DFT results

formula, space group, functional, result
Sr₄CrV₃O₁₂, "Cmmm, no. 65", "r²SCAN+U, with PBEsol+U's ε∞", "highest vibration at Γ, with the longitudinal shift 775 cm⁻¹; largest principal refractive index 3.58"
MgMnS₂, "Pmn2₁, no. 31", "r²SCAN+rVV10, with HSE06's ε∞", "highest vibration at Γ, with the longitudinal shift 428 cm⁻¹"
CuWMoO₇, "P-1, no. 2", "r²SCAN, with HSE06's ε∞", "highest vibration at Γ, with the longitudinal shift 1021 cm⁻¹; largest principal refractive index 2.31"
Li₆Mg₃CrGe₂O₁₂, "Pm, no. 6", "r²SCAN+U, with HSE06's ε∞", "highest vibration at Γ, with the longitudinal shift 837 cm⁻¹"
Ta2V4O9, P-3c1, "r²SCAN+U, with HSE06's ε∞", "highest vibration at Γ, with the longitudinal shift 709 cm⁻¹"
iron orthovanadate, "C2/m, no. 12", "r²SCAN+U, with HSE06's ε∞", "highest vibration at Γ, with the longitudinal shift 1043 cm⁻¹; largest principal refractive index 2.48"
InWO₄, "Cmmm, no. 65", "r²SCAN+U, with HSE06's ε∞", "highest vibration at Γ, with the longitudinal shift 843 cm⁻¹; static birefringence 2.43"
MgFeP₂O₇, "P-1, no. 2", "r²SCAN+U, with HSE06's ε∞", "highest vibration at Γ, with the longitudinal shift 1249 cm⁻¹; polar coupling factor 1/ε∞ − 1/ε0 0.219"
Sr2RhMoO6, I4/m, "r²SCAN+U, with HSE06's ε∞", "highest vibration at Γ, with the longitudinal shift 807 cm⁻¹; largest principal refractive index 2.56"
Cu(BF₄)F, "P-1, no. 2", "r²SCAN+U+rVV10, with HSE06's ε∞", "highest vibration at Γ, with the longitudinal shift 1181 cm⁻¹; total width of the hyperbolic ranges 305 cm⁻¹"
Nb₂VO₄, "Pnnm, no. 58", "r²SCAN+U, with PBEsol+U's ε∞", "highest vibration at Γ, with the longitudinal shift 716 cm⁻¹"
ferric niobate, "Pmmn, no. 59", "r²SCAN+U, with HSE06's ε∞", "highest vibration at Γ, with the longitudinal shift 826 cm⁻¹"
La₂Cu₂O₅, "Pbam, no. 55", "r²SCAN+U, with HSE06's ε∞", "highest vibration at Γ, with the longitudinal shift 672 cm⁻¹; static birefringence 0.61"
MnSiN2, Pna21, "r²SCAN, with HSE06's ε∞", "highest vibration at Γ, with the longitudinal shift 1002 cm⁻¹"
Bi₃Fe₂GaO₉, "Cc, no. 9", "r²SCAN+U, with HSE06's ε∞", "highest vibration at Γ, with the longitudinal shift 667 cm⁻¹"